the gas-phase dissociation ZnMe(NCO)⁺ → ZnMe + NCO⁺ was studied in ωB97M-V//ωB97X-D3(BJ) (remark: not checked against measurements), where its dissociation energy at 0 K equals 6.05 eV.

Within ωB97M-V//ωB97X-D3(BJ), the gas-phase dissociation MnO2⁻ → MnO⁻ + O (remark: not checked against measurements; unsure, as CCSD(T) disagrees) is found to have a dissociation energy at 0 K of 4.92 eV.

Within ωB97M-V//ωB97X-D3(BJ), the gas-phase dissociation ScCl3(C2H4)⁻ → ScCl2(C2H4)⁻ + Cl (remark: not checked against measurements) is found to have a dissociation energy at 0 K of 4.47 eV.

Within ωB97M-V//ωB97X-D3(BJ), the gas-phase dissociation Si(NsBu2)⁻ → Si⁻ + NsBu2 (remark: not checked against measurements; a ground state's spin is unsure) is found to have a dissociation energy at 0 K of 2.67 eV.

Within ωB97M-V//ωB97X-D3(BJ), the gas-phase dissociation Si(nPr)Cl2⁺ → SiCl2⁺ + nPr (remark: not checked against measurements) is found to have a dissociation energy at 0 K of 4.53 eV.

the gas-phase dissociation V(iPr)Cl3⁻ → V(iPr)Cl2⁻ (rearranged) + Cl was studied in ωB97M-V//ωB97X-D3(BJ) (remark: not checked against measurements), where its dissociation energy at 0 K equals 4.58 eV.

the gas-phase dissociation Nb(NEt2)⁺ (rearranged) → Nb⁺ + NEt2 was studied in ωB97M-V//ωB97X-D3(BJ) (remark: not checked against measurements; unsure, as CCSD(T) disagrees; an atom's spin-orbit lowering may be too small), where its dissociation energy at 0 K equals 4.32 eV.

Within ωB97M-V//ωB97X-D3(BJ), the gas-phase dissociation GeMe2Br⁻ → GeMeBr⁻ + CH3 (remark: not checked against measurements) is found to have a dissociation energy at 0 K of 2.73 eV.

Within ωB97M-V//ωB97X-D3(BJ), the gas-phase dissociation NiOCl⁻ → NiO⁻ + Cl (remark: not checked against measurements; a ground state's spin is unsure) is found to have a dissociation energy at 0 K of 5.54 eV.

the gas-phase dissociation SiI(OMe)3⁻ → Si(OMe)3 + I⁻ was studied in ωB97M-V//ωB97X-D3(BJ) (remark: not checked against measurements; the ion is at best metastable), where its dissociation energy at 0 K equals 0.59 eV.

the gas-phase dissociation Hf(NEt2)3⁻ → Hf(NEt2)2⁻ + NEt2 was studied in ωB97M-V//ωB97X-D3(BJ) (remark: not checked against measurements; more diffuse functions might bind the anion more), where its dissociation energy at 0 K equals 3.86 eV.

Within ωB97M-V//ωB97X-D3(BJ), the gas-phase dissociation SbHMe2⁺ → SbHMe + CH3⁺ (remark: not checked against measurements) is found to have a dissociation energy at 0 K of 3.97 eV.

Within ωB97M-V//ωB97X-D3(BJ), the gas-phase dissociation AlMe2(OtBu)⁺ → AlMe2⁺ + OtBu (remark: not checked against measurements) is found to have a dissociation energy at 0 K of 2.24 eV.

Within ωB97M-V//ωB97X-D3(BJ), the gas-phase dissociation AlMe2(OCH2CF3)⁻ → AlMe2⁻ + OCH2CF3 (remark: not checked against measurements) is found to have a dissociation energy at 0 K of 4.42 eV.

Within ωB97M-V//ωB97X-D3(BJ), the gas-phase dissociation Ru(dmae)⁺ → Ru⁺ + dmae (dmae: 2-dimethylaminoethoxo) (remark: not checked against measurements; an atom's spin-orbit lowering may be too small) is found to have a dissociation energy at 0 K of 4.57 eV.

Within ωB97M-V//ωB97X-D3(BJ), the gas-phase dissociation SiH3(hmds)⁺ → SiH2(hmds) + H⁺ (hmds: bis(trimethylsilyl)amido) (remark: not checked against measurements) is found to have a dissociation energy at 0 K of 9.02 eV.